Simulation summary

Si(100)-(2×1) surface with one NH$_{2}$ and one H per dimer (all NH$_{2}$ on the same side of the dimer row), etch step (*Si)2(*SiH)Si(NH2) + HF(g) → (*Si)2(*SiH)SiF + NH3(g) (HF replacing NH2), lateral cell size: 1.18 nm² by r²SCAN+rVV10 → dipole moment change Δμ$_{z}$ per cell (z pointing out of the surface, after minus before the step, any volatile product removed) -0.10 e Å
bare α-quartz SiO2(0001), closed by siloxane bridges, etch step (*O)4Si + HF(g) + NH3(g) → (*O)3SiF + *OH + NH3(g) (HF breaking the Si-O back bond, with NH3 as the proton's relay), lateral cell size: 1.44 nm² by r²SCAN+rVV10 (remark: the saddle covers only part of the step) → Δμ$_{z}$ per cell (TS − initial surface, z pointing out of the surface) 0.65 e Å
amorphous Si$_{3}$N$_{4}$ surface terminated with 4.3 NH$_{2}$ and 4.3 NH per nm², etch step (*N)2Si(OH)2 + H2O(g) → (*N)Si(OH)3 + *NH (H2O breaking the Si-N back bond; once the site has reacted with 1 H2O), site: Si, initial bonds: O 1.63 Å, O 1.66 Å, N 1.75 Å, N 1.79 Å, bond broken: 1.75 Å, cell area: 1.16 nm² by r²SCAN+rVV10 (remark: its edge-sharing tetrahedra may be unusually reactive; one patch of a glass that a learned potential made; one site of one small amorphous model; the surface is metastable, as it has a lower form) → Δμ$_{z}$ per cell (surface with adsorbed products − initial surface, z pointing out of the surface) -0.11 e Å